Calculated properties

According to r2SCAN meta-GGA, an O atom (bonded to 2 In and 2 Zn; 3.82 Å from the defect) at an O vacancy holding one H (charge -1; as H on metal; the missing O was bonded to 1 In, 1 Ga and 2 Zn; nearest metals Ga at 2.0 Å, In at 2.1 Å, Zn at 2.3 Å, Zn at 2.4 Å and In at 3.6 Å) in InGaZnO4 in the amorphous phase (remark: not checked against measurements; a learned potential made the glass; it may ionize in a larger cell; metals trap two of the electrons, and in HSE06 such forms are almost never as stable as charge +1; without the cell's charged background, about 0.2 eV higher per unit of positive charge; with the core hole its sign may differ) has an initial-state chemical shift of the O 1s binding energy from its mean in the defect-free film of -0.22 eV and an initial-state contribution to the O 1s binding energy shift, referenced to the same atom with no defect present of -0.42 eV.